gas-phase dissociative ionization e⁻ + Al(tBu)2 → Al(tBu) + tBu⁺ + 2 e⁻ / PBE0-D3(BJ)//ωB97X-D3(BJ) (remark: not checked against measurements) / thermochemical threshold energy at 0 K 8.08 eV
gas-phase dissociative ionization e⁻ + TiCp → Ti + Cp⁺ + 2 e⁻ / ωB97M-V//ωB97X-D3(BJ) (remark: not checked against measurements; a ground state's spin is unsure) / thermochemical threshold energy at 0 K 11.70 eV
gas-phase dissociative ionization e⁻ + SnHEt3 → SnEt3⁺ + H + 2 e⁻ / r²SCAN-D4//ωB97X-D3(BJ) (remark: not checked against measurements) / thermochemical threshold energy at 0 K 9.25 eV
gas-phase dissociative electron attachment e⁻ + CuCp(C2Me2) → CuCp⁻ + MeC≡CMe, C2Me2: 2-butyne / ωB97M-V//ωB97X-D3(BJ) (remark: not checked against measurements; a structure keeps a stray imaginary mode) / thermochemical threshold energy at 0 K 0.85 eV
gas-phase dissociative ionization e⁻ + SiMe3(NCO) → SiMe2(NCO) + CH3⁺ + 2 e⁻ / PBE0-D3(BJ)//ωB97X-D3(BJ) (remark: not checked against measurements) / thermochemical threshold energy at 0 K 13.81 eV
the gas-phase dissociative electron attachment e⁻ + RhCl → Rh + Cl⁻ / B2GP-PLYP-D3(BJ)//ωB97X-D3(BJ) (remark: not checked against measurements; a ground state's spin is unsure; an atom's spin-orbit lowering may be too small) / thermochemical threshold energy at 0 K -0.04 eV
gas-phase dissociative ionization e⁻ + SiH(OMe) → Si(OMe) + H⁺ + 2 e⁻ / PBE0-D3(BJ)//ωB97X-D3(BJ) (remark: not checked against measurements) / thermochemical threshold energy at 0 K 16.65 eV
gas-phase DEA reaction MoOBr + e⁻ → MoO + Br⁻ / ωB97M-V//ωB97X-D3(BJ) (remark: not checked against measurements) / thermochemical threshold energy at 0 K 0.80 eV